Calculated properties

[r2SCAN] Y2InN (Cmcm, #63): shear modulus G = 65 GPa, modulus of elasticity = 157 GPa
[PBEsol] Cr3B4 (Immm, #71): Wulff-shape surface energy Σγ_hkl A_hkl/ΣA_hkl = 2.71 J/m², Wulff area fraction of the main facet family = 70 %, flatness of the Wulff construction = 1.087, elongation of the Wulff shape = 1.16, equilibrium morphology sphericity = 0.89, formation energy at a particle size of 5 nm = -0.337 eV per atom
[r²SCAN+rVV10] TlSmTe2 (R-3m, #166) (remark: 4f moments left out): net magnetization = 0.00 Bohr magnetons per atom
[r2SCAN] Li15Ge4 (I-43d), (110) surface (remark: on the second side of (110), O next to Li, H to Ge): r2SCAN dissociative adsorption energy of H2O (adjacent fragments) = -2.45 eV